First-principles data

When CaIr₂SiP in #107 is calculated with DFT-PBEsol, the lowest optical phonon at the zone centre (negative if imaginary) is 102.0 cm⁻¹, the resistivity from phonons at 300 K (in the basal plane) is 21.22 μΩ cm, the resistivity from phonons at 300 K (along c) is 12.64 μΩ cm, the electron-phonon coupling constant λ is 0.251 and the electrons' mean free path at 300 K is 11.77 nm. We ran DFT-HSE06 on MgZr₂C in #166 (using the MgTi₂C cell parameters) and found that its density of states within about 0.2 eV of the Fermi level is 0.225 states/eV per atom and its mean Fermi velocity is 5.215 10⁵ m/s. We ran DFT-r2SCAN on Mg2Cd4SeTe5 in P3m1 and found that its lowest optical phonon at the zone centre (negative if imaginary) is 19.55 cm⁻¹. We ran DFT (LDA) on VMnAl in #107 and found that its volume is 12 Å³ per atom. We ran DFT-r2SCAN on SnMoTe₄ in #59 (remark: doubtful: it includes the strain energy of another functional's geometry) and found that its formation energy is 0.0 eV per atom. When AgAl₇ in #12 is calculated with WC, the density of states within about 0.2 eV of the Fermi level is 0.377 states/eV per atom. We ran GAM on InGaTe₂ in #8 (remark: doubtful: it relaxed to a cell whose proportions differ from the given one's by over 8%) and found that its formation energy is -0.2 eV per atom. We ran r2SCAN-L on Ba₂FeO₃ in #71 and found that its calculated band gap is 0.0 eV. When MgCd₃Te₄ in #215 is calculated with DFT (LDA) (remark: doubtful: it includes the strain energy of another functional's geometry), the energy of mixing from CdTe and MgTe in the F-43m structure is 2.365 meV/atom. When Zn3AgAl2 in Pm is calculated with DFT-PBEsol, the density is 6.416 g/cm³, the mean distance to the nearest neighbour is 2.609 Å, the mean distance from Ag to its 12 nearest neighbours is 2.808 Å and the mean distance from Zn to its 12 nearest neighbours is 2.806 Å. When CdIn2SnO6 in R3 (+3% uniaxial strain along [1-100]) is calculated with DFT-r2SCAN, the energy relative to the unstrained cell is 6.218 meV/atom and the uniaxial stress, positive in tension is 5.161 GPa. We ran DFT-HSE06 on ZrNi₄Sn in #216 (remark: without LO-TO splitting) and found that its highest zone-center phonon frequency is 351 cm⁻¹.